Calculated properties

Task: estimate the MS2 result for AlInBSb3 (P3m1).
Answer: electronic density of states near the Fermi level (within about 0.2 eV) 0.069 states/eV per atom

Task: estimate the rVV10 result for Ge2NiH6 (P-3m1).
Answer: electronic density of states near the Fermi level (within about 0.2 eV) 0.250 states/eV per atom

Q: What does hybrid DFT (HSE06) give for iron chromium sulfide (C2/m) (at 3 GPa)?
A: The electronic density of states near the Fermi level (within about 0.2 eV) is 0.203 states/eV per atom.

Task: estimate the WC result for NiRhLaP2 (I-4m2).
Answer: electronic density of states near the Fermi level (within about 0.2 eV) 0.764 states/eV per atom

Task: estimate the DFT (r2SCAN) result for AuPt6As (Fm-3m).
Answer: electronic density of states near the Fermi level (within about 0.2 eV) 0.930 states/eV per atom

Q: What does DFT (PBEsol) give for FeTi (Cmmm) (on the lattice of MnFe)?
A: The electronic density of states near the Fermi level (within about 0.2 eV) is 1.244 states/eV per atom, the electron spin polarization in an energy window around EF is -20.62 % and the largest local spin magnetic moment μ_spin is 0.709 μB.

Task: estimate the DFT (r2SCAN) result for PtRhCuAl3 (Pmm2).
Answer: electronic density of states near the Fermi level (within about 0.2 eV) 0.418 states/eV per atom, Drude plasma energy ħω_p averaged over directions 5.095 eV and ρ0λ averaged over transport directions 12.29 10⁻¹⁶ Ω m²

Q: What does rMS-RPBEl give for Sn2GeSi (Pmm2)?
A: The electronic density of states near the Fermi level (within about 0.2 eV) is 0.043 states/eV per atom.

Task: estimate the rVV10 result for ZrHfS3Te (Cm) (-1.5% biaxial strain in the (100) plane).
Answer: electronic density of states near the Fermi level (within about 0.2 eV) 0.143 states/eV per atom, E(ε) − E(0) 4.559 meV atom⁻¹ and avg. in-plane stress (+ = tension) -1.872 GPa

Task: estimate the vdW-DF result for Ag2ZnMg3 (P4/mmm).
Answer: electronic density of states near the Fermi level (within about 0.2 eV) 0.318 states/eV per atom

Q: What does MGGAC give for HgBaAsH (P4/nmm) (-1% biaxial strain in the (001) plane)?
A: The electronic density of states near the Fermi level (within about 0.2 eV) is 0.046 states/eV per atom.

Q: What does DFT (r2SCAN) give for In3Bi2 (P-3m1)?
A: The electronic density of states near the Fermi level (within about 0.2 eV) is 0.362 states/eV per atom.